Simulation summary

Q: What does r²SCAN ΔSCF on r²SCAN+rVV10 geometries give for a surface O atom (bonded to 3 Zn, and to Sn of the adsorbate; level with the adsorbate-free surface's top heavy atom) beside the adsorbed product of the step O-H* + SnMe4 → O-SnMe3* + CH4 on hydroxylated wurtzite ZnO(0001), with 5.6 bridging OH per nm² (coverage 0.92 per nm²) (remark: its lab check passed, but had no case like this; the slab has an unscreened polarization field; the product may have lower forms)?
A: The final-state contribution to the O 1s core-level shift relative to the substrate peak is 0.00 eV.